otherwise H-covered Si(001)-2×1, reaction Si3H8(g) → SiH(SiH3)2* + H* (dissociative adsorption) at neighbouring atoms of two dimers in one row (bare Si and bare Si), 2.36 nm² cell by RPBE//r2SCAN+rVV10 (remark: not checked against measurements) → pre-reaction adsorption energy, negative when bound 0.22 eV, reaction energy ΔE, separated reactants → product -1.94 eV
α-quartz SiO2(0001) with 9.7 geminal silanols per nm², etch step (*O)SiCl3 + HF(g) → *OH + SiCl3F(g) (HF breaking the last Si-O back bond; once the site has reacted with 1 HCl), 1.44 nm² cell by HSE06-D3(BJ)//r2SCAN+rVV10 with a ωB97M-V cluster correction (remark: not checked against measurements) → initial-state adsorption energy E_ad (negative for binding) -0.41 eV, reaction energy ΔE_r (free reactants → free products) -0.41 eV, E(adsorbed products) − E(separated reactants) -0.90 eV, E_des of the gaseous product 0.49 eV
Si0.5Ge0.5(100)-(2×1) surface, each dimer atom capped by one H, etch step (*Ge)2(*SiH)GeH + HCl(g) → (*Ge)2GeHCl + *SiH2 (HCl breaking the Ge-Si dimer bond), 1.22 nm² cell by rev-vdW-DF2//r2SCAN+rVV10 (remark: not checked against measurements; one random arrangement of the alloy) → binding energy of the reactant on the surface before reaction (negative if bound) -0.13 eV, ΔE_rxn (separated reactants → product) -0.68 eV
Ge(100)-(2×1), with one Cl on each dimer atom, etch step (*Ge)2GeCl2 + Cl2(g) → (*Ge)GeCl3 + *GeCl (Cl2 breaking the Ge-Ge back bond; once the site has reacted with 1 Cl2), 1.28 nm² cell by r2SCAN+rVV10 (remark: not checked against measurements; includes the strain of a crowded layer) → binding energy of the reactant on the surface before reaction (negative if bound) -0.22 eV, ΔE_rxn (separated reactants → product) -2.25 eV
amorphous HfO2 at zero adsorbate coverage, etch step CH2F2(g) → CH2F (on 1 Hf and 1 O) + F (on 1 Hf) (CH2F2 breaking its C-F bond), 1.19 nm² cell by rev-vdW-DF2//r2SCAN+rVV10 (remark: not checked against measurements; one patch of a glass that a learned potential made) → binding energy of the reactant on the surface before reaction (negative if bound) -0.79 eV, ΔE_rxn (separated reactants → product) -2.74 eV
β-Si3N4(0001) with 6.0 NH2 and 6.0 NH per nm², reaction Mo(CO)6 → Mo(CO)5* + CO (neutral ligand's displacement), 1.50 nm² cell by ωB97M-V//r2SCAN+rVV10 (remark: not checked against measurements) → pre-reaction adsorption energy, negative when bound -0.44 eV, net reaction energy including product desorption, from separated reactants to separated products 0.24 eV, best-site reaction energy including product desorption, from separated reactants to separated products (best of the sites found) 0.00 eV, reaction energy to the adsorbed product state, referenced to the separated reactants, before desorption 0.12 eV, ΔE_des of the gaseous product 0.13 eV